First-principles data

Formula	Symmetry	Theory	Interband ε2 at 0.5 eV	Interband ε2 at 0.75 eV	Interband ε2 at 1 eV	Interband ε2 at 1.25 eV	Interband ε2 at 1.5 eV	Interband ε2 at 2 eV
orthorhombic Y4Ni3Ge	Pmm2	DFT (r2SCAN)	54	42	34	28	28	18
cubic Y7Mg	Fm-3m	DFT (r2SCAN)	97	46	31	31	25	13
Ca2MgPd4Ga3	P-4m2	DFT (r2SCAN)	129	53	36	30	22	12
monoclinic NbWMo	C2/m	DFT (r2SCAN)	37	35	37	36	31	25